Calculated properties

Boltzmann equation in PET-MAD, on a structure that the potential relaxed and DFT didn't gives AlSiTe3 (space group P-31m) (temperature: 300) an average lattice thermal conductivity at 300 K from the Boltzmann transport equation with a machine-learned potential of 4.49 W m⁻¹ K⁻¹, a highest principal lattice thermal conductivity at 300 K from the Peierls–Boltzmann equation with a machine-learned force field of 6.29 W m⁻¹ K⁻¹, a smallest eigenvalue of κ_lat (ML potential, phonon BTE, T = 300 K) of 0.87 W m⁻¹ K⁻¹, a κL anisotropy (max/min) at 300 K from the phonon BTE with an ML potential of 7.22, an isotropic average of κl at 300 K in the absence of isotopic disorder (MLFF-based Boltzmann transport calculation) of 4.61 W m⁻¹ K⁻¹ and an avg. phonon linewidth/frequency (300 K, BTE, ML potential) of 2.06 %. Boltzmann equation in PET-MAD, on a structure that the potential relaxed and DFT didn't gives NaGeHAs2O8 (space group Pc) (temperature: 300) an average lattice thermal conductivity at 300 K from the Boltzmann transport equation with a machine-learned potential of 2.76 W m⁻¹ K⁻¹, a highest principal lattice thermal conductivity at 300 K from the Peierls–Boltzmann equation with a machine-learned force field of 3.82 W m⁻¹ K⁻¹, a smallest eigenvalue of κ_lat (ML potential, phonon BTE, T = 300 K) of 2.06 W m⁻¹ K⁻¹, a κL anisotropy (max/min) at 300 K from the phonon BTE with an ML potential of 1.85, an isotropic average of κl at 300 K in the absence of isotopic disorder (MLFF-based Boltzmann transport calculation) of 2.77 W m⁻¹ K⁻¹ and an avg. phonon linewidth/frequency (300 K, BTE, ML potential) of 3.20 %. Boltzmann equation in PET-OMat, on a structure that the potential relaxed and DFT didn't predicts that spinel LiCrGeO4 (space group Imma) (temperature: 300) (remark: without scattering by spins) has an average lattice thermal conductivity at 300 K from the Boltzmann transport equation with a machine-learned potential of 19.77 W m⁻¹ K⁻¹, a highest principal lattice thermal conductivity at 300 K from the Peierls–Boltzmann equation with a machine-learned force field of 21.36 W m⁻¹ K⁻¹, a smallest eigenvalue of κ_lat (ML potential, phonon BTE, T = 300 K) of 17.72 W m⁻¹ K⁻¹, a κL anisotropy (max/min) at 300 K from the phonon BTE with an ML potential of 1.21, an isotropic average of κl at 300 K in the absence of isotopic disorder (MLFF-based Boltzmann transport calculation) of 20.31 W m⁻¹ K⁻¹ and an a-axis lattice thermal conductivity at 300 K (BTE, machine-learned potential) of 21.36 W m⁻¹ K⁻¹. Boltzmann equation in PET-OMat, on a structure that the potential relaxed and DFT didn't predicts that MgMnTe2 (space group I-42d) (temperature: 300) has an average lattice thermal conductivity at 300 K from the Boltzmann transport equation with a machine-learned potential of 10.46 W m⁻¹ K⁻¹, a highest principal lattice thermal conductivity at 300 K from the Peierls–Boltzmann equation with a machine-learned force field of 10.52 W m⁻¹ K⁻¹, a smallest eigenvalue of κ_lat (ML potential, phonon BTE, T = 300 K) of 10.43 W m⁻¹ K⁻¹, a κL anisotropy (max/min) at 300 K from the phonon BTE with an ML potential of 1.01, an isotropic average of κl at 300 K in the absence of isotopic disorder (MLFF-based Boltzmann transport calculation) of 10.72 W m⁻¹ K⁻¹ and an avg. phonon linewidth/frequency (300 K, BTE, ML potential) of 1.16 %.